First-principles data

| Formula | Symmetry | Functional | E_form [eV/atom] |
|---|---|---|---|
| Ni15Zn12Al2As2 | R-3m | DFT-r2SCAN | -0.28 |
| Bi2O8Se2 | C2/c | HSE06+D3 | -0.92 |
| LaIr2Zn2 | P4/mmm | DFT-r2SCAN | -0.57 |
| beta-thallium indium sulfide | - | r2SCAN+rVV10 | -0.68 |
| Cu16AgLa15O48 | I4/mmm | r2SCAN+U | -2.12 |
| AuNiTi | P4/nmm | vdW-DF-cx | -0.48 |
| Pt31GeS32 | Imm2 | r2SCANh | -0.60 |
| orthorhombic MgGeN2 | Pna21 | r2SCAN+rVV10 | -0.79 |